HSE run on Rb2ZrO3 (Cmcm) finished: calculated E_gap = 5.09 eV